First-principles data

Within finite-field PBEsol, those unreacted O-H bonds that were held in place (7 per cell) around the step O-H* + SiMe3(NMe2) → O-SiMe3* + HNMe2 on β-Si3N4(0001) with 6.0 OH and 6.0 NH per nm² (1.5 nm² cell) (remark: not checked against measurements; the product may have lower forms; each bond is taken as a local mode) is found to have a summed infrared intensity of their stretches (after the step, field normal to the surface) of 126 km/mol.
AlH(CH<sub>3</sub>)<sub>2</sub>* → AlH(CH<sub>3</sub>)* + CH<sub>3</sub>* on Al/Ir-terminated IrAl(110) with 15.6 Ir/nm² preadsorbed (1.02 nm² cell) was studied in harmonic transition-state theory on r2SCAN+rVV10//rev-vdW-DF2 (remark: the same calculation in rev-vdW-DF2 missed its lab check on clean surfaces' barriers; a bond is so stretched that an adsorbate may be little more than its pieces; an adsorbed state may be short-lived; further bonds break past the saddle), where its log10 of the backward rate constant in s⁻¹ (300 °C, per site at unit coverages) equals 2.7.
Within HSE06 on r2SCAN geometries, an O atom (bonded to 1 Ga and 2 Zn; 2.69 Å from the defect) at an O vacancy holding one H (charge -1; as H on metal; the missing O was bonded to 1 In, 1 Ga and 2 Zn; nearest metals In at 1.6 Å, Ga at 1.6 Å, Zn at 2.5 Å, Ga at 2.9 Å and Zn at 2.9 Å) in amorphous In-Ga-Zn oxide (In:Ga:Zn = 1:1:2) (remark: such values missed their lab check; a learned potential made the glass; metals trap two of the electrons, and in HSE06 such forms are almost never as stable as charge +1) is found to have a quadrupole coupling C_Q of ¹⁷O of -3.47 MHz.
Within DFT-HSE06, a pair made of a C atom occupying an O lattice site and a Sc atom occupying a Hf lattice site in monoclinic hafnia (charge +1, spin 1, on the O site with 3 Hf at a mean 2.08 Å, about C1 symmetry, nucleus: O with 1 C at 1.32 Å, 1 Sc at 2.19 Å and 2 Hf at 2.32 to 2.76 Å, 1.32 Å from the atom with the most spin) (remark: the ground state is unsure) is found to have a net p spin on the atom (in its PAW sphere) of 0.190 electrons.
Within PBEsol on HSE06 geometries, a Mo atom occupying an In lattice site in bixbyite indium(III) oxide (charge +2, spin 1/2, on the In site with 6 O at a mean 2.19 Å, about C2 symmetry, nucleus: In with 6 O at 2.14 to 2.42 Å, 3.43 Å from the atom with the most spin, mean of 2 alike) is found to have a quadrupole coupling eQVzz/h of ¹¹⁵In of 208 MHz and a net spin on the atom (in its Voronoi cell) of 0.004 electrons.
Interstitial Al in indium(III) phosphide (charge +2, 1 unpaired electron, no free-carrier scattering, 1e20 defects/cm³) was studied in HSE06 (partly with r2SCAN force constants) + T-matrix and Boltzmann transport (remark: the same calculation in r2SCAN missed its lab check on dopants that give free carriers; the defect's scattering is probably a little low; leaves out scattering by the defect's spin or reorientation), where its mean phonon-defect scattering rate from the force-constant change alone (0.5 THz) equals 0.0084 ns⁻¹, its mean phonon-defect scattering rate from the force-constant change alone (1 THz) equals 0.40 ns⁻¹, its mean phonon-defect scattering rate from the force-constant change alone (1.5 THz) equals 12 ns⁻¹, its mean phonon-defect scattering rate from the force-constant change alone (2 THz) equals 65 ns⁻¹ and its mean phonon-defect scattering rate from the force-constant change alone (3 THz) equals 71 ns⁻¹.
HCl adsorbed on a silicon-terminated Mo<sub>3</sub>Si(110) slab precovered with 11.8 nitrogen atoms per nm² (1.35 nm² cell) was studied in rev-vdW-DF2 (remark: the surface itself rearranges; the layer rearranges into a lower form than its reference; an adsorbed state may be short-lived; may include a further rebuilding of the surface), where its net Bader charge on the adsorbate equals -0.06 e, its work function change on adsorption equals 0.22 eV and its highest harmonic wavenumber of the adsorbate equals 2493 cm-1.
Within HSE06 ΔSCF on r2SCAN+rVV10 geometries, an O atom (in C5H7O2; bonded to C, and to 2 Zn of the surface) of reacted acetylacetone (enol) (split into C5H7O2 (on Zn) and H (on O)) on fluorinated ZnO(10-10) (wurtzite) with F at 11.9 per nm² (coverage 0.75 per nm²) (remark: its lab check passed, but had no case like this; the surface is metastable, as it has a lower form; other products may be lower) is found to have a core-level O 1s binding energy (from the vacuum level of the adsorbate-free surface, calibrated to one measured line) of 538.15 eV and a core-level O 1s binding-energy shift (relative to the substrate's own line) of 0.90 eV.
Within r2SCAN with HSE06 band edges, a Ga atom occupying a Sr lattice site in Aurivillius-phase SBT [Cmc2<sub>1</sub>] (remark: this method missed its lab check on levels) is found to have a zero phonon line (hole capture at charge -1) of 2.90 eV, a relaxation energy (hole capture at charge -1) of 1.75 eV, a mean phonon energy (hole capture at charge -1) of 31 meV, a lower bound on the Huang Rhys factor (hole capture at charge -1) of 56.4, a classical barrier to nonradiative capture (hole capture at charge -1) of 0.19 eV and an emission width at 300 K (hole capture at charge -1) of 0.75 eV.
Within HSE06-D3(BJ)//r2SCAN+rVV10 with a CCSD(T) cluster correction, the etch step (*O)3Si(OH) + H2O(g) + H2O(g) → (*O)2Si(OH)2 + *OH + H2O(g) (H2O breaking the Si-O back bond, with a second H2O as the proton's relay) on α-quartz SiO<sub>2</sub>(10-10) with 7.6 vicinal silanols per 100 Å² (1.31 nm² cell) (remark: r2SCAN+rVV10 missed its lab check on barriers; a lower path may exist) is found to have an activation barrier (from the adsorbed state) of 2.55 eV, a transition-state energy (relative to the separated reactants) of 1.35 eV and a reverse barrier (from the adsorbed products) of 0.13 eV.
the breaking of the Si–N bond by two molecules of aqueous HF in a Si(NHSiH<sub>3</sub>)F<sub>2</sub>-NHSiH<sub>3</sub> cluster representing silicon nitride (3 further explicit waters, etchant at 1 mol/L, its parts already together, associative path) was studied in ωB97M-V/SMD//B3LYP-D4 (remark: this method missed its lab check), where its Gibbs energy of the reactant complex relative to the separated reactants (25 °C) equals 31.8 kJ/mol, its Gibbs energy of the first transition state relative to the separated reactants (Si-F forms and H transfer, 25 °C) equals 42.4 kJ/mol, its Gibbs energy of the first intermediate relative to the separated reactants (adduct, 25 °C) equals 19.6 kJ/mol, its Gibbs energy of the second intermediate relative to the separated reactants (adduct, 25 °C) equals -6.4 kJ/mol, its Gibbs energy of the third intermediate relative to the separated reactants (adduct, 25 °C) equals 17.5 kJ/mol and its Gibbs energy of the fourth intermediate relative to the separated reactants (adduct, 25 °C) equals -38.8 kJ/mol.
Rhodium impurity atoms dissolved in molybdenum phosphide [P-6m2] (rich limits set by the pure elements or spontaneous vacancies, ignoring other compounds) was studied in optB86b-vdW on r2SCAN geometries (remark: not checked against measurements), where its equilibrium activation energy of diffusion as an interstitial, from its most stable site (Mo-rich) equals 5.19 eV and its equilibrium activation energy of diffusion as an interstitial, from its most stable site (P-rich) equals 6.57 eV.
A Hg atom occupying a Si lattice site in zinc blende SiGe [F-43m] (an ordered alloy, charge 0, spin 1, about C3v symmetry, nucleus: Ge with 4 Si at 2.40 to 2.41 Å, 3.83 Å from the atom with the most spin, mean of 6 alike) was studied in DD-PBE0 on HSE06 geometries (remark: the ground state is unsure; the isotropic part lacks core polarization), where its isotropic ⁷³Ge hyperfine coupling a equals -2.64 MHz and its axial ⁷³Ge hyperfine coupling b (A∥ = a + 2b) equals -0.99 MHz.
Within rev-vdW-DF2, the reaction Ni(iPr-amd)2* → Ni(iPr-amd)* + iPr-amd* on Ni/Si-terminated NiSi(111) precovered with 1.3 N(CH3)2 per nm² (1.54 nm² cell, iPr-amd: N,N'-diisopropylacetamidinate) (remark: this method missed its lab check on clean surfaces' barriers; the surface itself rearranges; the layer rearranges into a higher form than its reference, and a lower one may exist; the clean surface was searched harder than the layer; DFT didn't follow the whole path; the clean surface's value is doubtful) is found to have an energy of the transition state less that on the clean surface, both relative to the gas of 0.48 eV.
Within rev-vdW-DF2, the reaction N2H4* → 2 NH2* on Ir(111) precovered with 7.8 F per nm² (1.03 nm² cell) is found to have a N-N distance in the transition state (breaking bond) of 2.45 Å, a magnitude of the transition state's imaginary frequency (rigid slab) of 127 cm-1, a net Bader charge on the adsorbate in the transition state of 0.14 e and a zero-point correction to the forward barrier of -0.18 eV.
A pair made of a Cl atom occupying an O lattice site and a Sr atom occupying a Zr lattice site in monoclinic zirconium dioxide (in its lowest form at each charge) was studied in DFT-r2SCAN (remark: the supercell may bias an open shell's anisotropy; unreliable, as a carrier is only weakly bound; not checked against measurements), where its slope of the formation energy with tensile biaxial strain in the (001) plane (charge -2, Fermi level at the valence band top) equals -514 meV/% and its slope of the formation energy with tensile strain under uniaxial stress along [100] (charge -2, Fermi level at the valence band top) equals -156 meV/%.